Simulation summary

## H interstitial in amorphous In-Ga-Zn-O (In:Ga:Zn = 1:2:1), 171-atom cell, configuration 3
DD-PBE0 results
remark: a learned potential made the glass; the activation energy is too high, to judge by measurements
long-range migration barrier from the deepest site (charge +1): 1.43 eV

## SiI adsorbed on Mo(110) precovered with 16.9 Si per nm², 1.12 nm² cell
rev-vdW-DF2 results
remark: the surface itself rearranges
shortest bond from adsorbate Si to surface Si: 2.35 Å
Si-I bond length within the adsorbate: 2.49 Å

## CNH adsorbed on the nitrogen-terminated (10-11) face of epsilon-phase TaN
RPBE//rev-vdW-DF2 results
remark: the same calculation in rev-vdW-DF2 missed its lab check
formation energy (against CH4(g), NH3(g) and H2(g)): 1.43 eV

## amorphous Si3N4 film surface with NH2 and NH site densities of 4.3 and 4.3 nm⁻², respectively, reaction Mo(CO)6 → Mo(CO)5* + CO at a full inhibitor layer of 1,2,4-triazole (bound by triazole + NH2* → C2H2N3* + NH3; 3.4 per nm²), less one molecule per cell,, lateral cell area: 1.16 nm²
ωB97M-V//r²SCAN+rVV10 results
remark: not checked against measurements; its edge-sharing tetrahedra may be unusually reactive; one patch of a glass that a learned potential made; the slab has a lower form
transition-state energy (relative to the separated reactants): 0.80 eV
activation barrier (from the adsorbed state): 1.59 eV
shift of the transition-state energy by the inhibitor (inhibited less uninhibited surface, each at its best site): 0.23 eV
reaction energy (from the separated reactants to the adsorbed products): 0.03 eV
reaction energy (from the separated reactants to the separated products): 0.15 eV

## gas-phase dissociative electron attachment e⁻ + SiMe(vinyl) → Si(vinyl) + CH3⁻
ωB97M-V//ωB97X-D3(BJ) results
remark: not checked against measurements
thermochemical threshold energy at 0 K: 3.16 eV

## Ir_2 cluster on α-cristobalite SiO2(101) (4.9 NH2/nm²), no reaction with the surface
rev-vdW-DF2 results
remark: the same calculation in r2SCAN+rVV10 missed its lab check; may include a change of the surface itself; rests on an intact structure that is metastable against reacting with the surface; the surface is metastable, as it has a lower form
energy of the heaped or upright form less the flat-lying form: 0.29 eV

## CH3C(O)O* dissociation to CH2C(O)O* + H* at the (0001) surface of ruthenium
harmonic transition-state theory on rev-vdW-DF2 results
remark: this method missed its lab check on barriers
log10 of the forward rate constant in s⁻¹ (200 °C): 4.9
log10 of the forward rate constant in s⁻¹ (300 °C): 6.1
log10 of the forward rate constant in s⁻¹ (400 °C): 7.0
log10 of the backward rate constant in s⁻¹ (300 °C, per site at unit coverages): 6.7

## CH2 adsorbed on Si-terminated CoSi2(111) precovered with 16.1 Si per nm², 1.12 nm² cell
rev-vdW-DF2 results
remark: this method missed its lab check on clean surfaces
formation energy (against CH4(g) and H2(g)): 1.40 eV
change in adsorption energy from the clean surface (positive if weaker): 0.61 eV

## gaseous LuMe3, name: trimethyllutetium
ωB97M-V//ωB97X-D3(BJ) results
C 2p share of the orbital emptied by vertical ionization: 79 %
C 2s share of the orbital emptied by vertical ionization: 6 %
Lu 5d share of the orbital emptied by vertical ionization: 5 %
share of the orbital emptied by vertical ionization that lies outside the free atoms' occupied shells: 5 %
root-mean-square radius of the orbital emptied by vertical ionization: 2.0 Å

## gas-phase dissociative electron attachment e⁻ + CoCp(CNMe) → CoCp + CNMe⁻ (as loosely held pieces), CNMe: methyl isocyanide
PBE0-D3(BJ)//ωB97X-D3(BJ) results
remark: not checked against measurements
thermochemical threshold energy at 0 K: 2.44 eV

## InGaZnO4 [P2/m], pair made of tin replacing indium and a vacancy on the indium sublattice, Ga and Zn ordered in rows, charge -1, spin 1/2, on the In site with 6 O at a mean 2.19 Å and the In site with 6 O at a mean 2.19 Å, about C1 symmetry, nucleus: O with 1 Zn at 2.02 Å and 2 In at 2.23 Å, with the most spin
HSE results
principal ¹⁷O hyperfine value (smallest in size): 82.1 MHz
principal ¹⁷O hyperfine value (middle in size): 83.0 MHz
principal ¹⁷O hyperfine value (largest in size): -316 MHz
core-polarization part of the isotropic ¹⁷O hyperfine coupling: 114 MHz

## rock salt Al0.83Sc0.17N with O on 12.5% of the anion sites and compensating vacancies on 4.17% of the cation sites, stress-free, one quasi-random Al38Sc8N42O6 cell
r²SCAN+rVV10 results
mean Bader charge of Al: 2.54 e
mean Bader charge of Sc: 1.91 e
mean Bader charge of N: -2.42 e
mean Bader charge of O: -1.71 e